monoclinic-phase HfO2 (-111), bare prior to replacing O with 2 Cl (5.3 per square nanometre), recoil ejection of HfCl2 from the surface, HfCl2 incl. shared ligands, outward surface-normal kick, 4 Hf-O, 2 Cl-Hf surface bonds, Hf 5.73 Å below the top atom, 1.31 nm² cell, 0 K
functional: r2SCAN molecular dynamics
remark: not checked against measurements; may be off, as the trajectory didn't conserve energy well
estimated asymptotic outward kinetic energy of HfCl2O for an initial recoil energy of 19.99 eV: 1.69 eV